DFT results

ωB97M-V/SMD//B3LYP-D4 gives the second transition state in the aqueous cleavage of the Zn-O bond of Zn(OH)(H2O)2-OZn(OH)(H2O)2 (a cluster model of an oxide of In, Ga, Zn or Sn, such as IGZO or ITO) by HF2⁻ (3 further explicit waters, etchant at 1 mol/L, a path on which the metal first binds the new group; at this point: Zn-F forms) a bond order (Wiberg) of the Zn–O linkage to the departing fragment of 0.20, an intrinsic atomic orbital partial charge on the central zinc atom of 1.56 e, an IAO-derived partial atomic charge on the O being displaced of -1.15 e and a Wiberg index for the partially formed Zn-F bond of 0.05.